First-principles data

Within r²SCAN, C diffusion along the Σ13 (31-40)[0001] symmetric tilt grain boundary in hcp Ru (remark: this method missed its lab check) is found to have a segregation energy from its most stable site in bulk Ru (negative if bound) of -1.22 eV.